Crystal, Symmetry, System, Theory, Remark, Energy of formation [eV per atom]
Al2As5BGa2, R3m, -, SevenNet-0 (machine-learned potential), -, -0.2
Hg3Se2SnTe2, P4/mmm, -, PBEsol, -, -0.1
Mo4GaSiC2, P-6m2, -, PBEsol, -, -0.2
Ge2Nb2TaV, Immm, -, TPSS, doubtful: it includes the strain energy of another functional's geometry, -0.4
Mg2SeSn2Te3, R-3m, -, r2SCAN, -, -0.7
Al2O6Te, P-31m, -, PBEsol, -, -2.2
WCr2PtP, P4/mmm, -, SCAN, doubtful: it includes the strain energy of another functional's geometry, 0.5
HfSe6TiZr, Cm, -, TM, doubtful: it includes the strain energy of another functional's geometry, -1.3
Cu2LaO4, I41/a, -, PBEsol, -, -1.7
PbSSnTe, P4/mmm, -, PBEsol, -, -0.3
NiPd4, R-3m, spins ferromagnetic, r2SCAN, -, 0.0
Co2FeNi2Pt, Cm, -, PET-OMat-S (machine-learned potential), -, -0.1
Ir4P4SSe3, R3, -, r2SCAN, -, -0.8
CaO6SrZr2, P4/mmm, -, MACE-MPA-0 (machine-learned potential), -, -3.3
mitrofanovite Pt3Te4, -, -, rVV10, -, -0.3
Cs3PbSb3, Cm, -, PBEsol, -, -0.4
La5Sb8Y3, R-3m, -, r2SCAN, -, -1.5
GaLaN8Sc6, C2/m, -, LDA, doubtful: it includes the strain energy of another functional's geometry, -1.9
HfNbSiGe, P21/m, -, optB88-vdW, -, -0.5
Co2GaSc, Cmcm, -, HSE06, doubtful: it includes the strain energy of another functional's geometry, -0.3
Ru4Cu3Ag2, Imm2, -, r2SCAN, doubtful: it includes the strain energy of another functional's geometry, 0.4
PtTa, Pmma, -, BEEF-vdW, -, -0.6
MgCdHg2S4, R3m, -, r2SCAN, -, -0.7
ordered Ge0.8Si0.2C, R3m, -, optB88-vdW, doubtful: it includes the strain energy of another functional's geometry, 0.8